Simulation summary

transition-state theory on HSE06-D3(BJ)//r²SCAN+rVV10 gives the reaction SiH3Cl(g) → SiH3* + Cl* (dissociative adsorption) at the two atoms of one dimer (bare Si and bare Si) on Si(001)-(2×1) with all other surface sites capped by H (cell cross-section 2.36 nm² parallel to the surface) (remark: r2SCAN+rVV10 missed its lab check on barriers) a lg(r/s⁻¹) per free surface site, gas → TS, 1 Torr, 400 °C of 4.3, a lg(r/s⁻¹) per free surface site, gas → TS, 1 Torr, 600 °C of 3.8, a lg(r/s⁻¹) per free surface site, gas → TS, 1 Torr, 800 °C of 3.6, a lg(r/s⁻¹) per free surface site, gas → TS, 1 Torr, 1000 °C of 3.4, a log10 of the rate constant in s⁻¹ from the adsorbed state at 400 °C of 11.1 and a log10 of the rate constant in s⁻¹ from the adsorbed state at 600 °C of 11.4. transition-state theory on rev-vdW-DF2//r²SCAN+rVV10 gives the etch step (*O)3Si(OH) + HI(g) → (*O)3SiI + H2O(g) (HI replacing OH) on OH-covered amorphous SiO2 (4.1 nm⁻²) (at one SiO₄ unit with initial-state Si–O distances of 1.59, 1.61, 1.64 and 1.65 Å, lateral cell area 1.45 nm²) (remark: r2SCAN+rVV10 missed its lab check on barriers; a lower path may exist; one patch of a glass that a learned potential made; one site of one small amorphous model; the surface is metastable, as it has a lower form) a log10 of the pseudo-first-order rate constant in s⁻¹ per free site, from the gas at 1 Torr and 25 °C of -20.1, a log10 of the pseudo-first-order rate constant in s⁻¹ per free site, from the gas at 1 Torr and 250 °C of -10.4, a log10 of the pseudo-first-order rate constant in s⁻¹ per free site, from the gas at 1 Torr and 600 °C of -5.1, a log10 of the rate constant (s⁻¹) from the adsorbed state at 25 °C of -15.5, a log10 of the rate constant (s⁻¹) from the adsorbed state at 250 °C of -3.3 and a log10 of the rate constant (s⁻¹) from the adsorbed state at 600 °C of 3.2.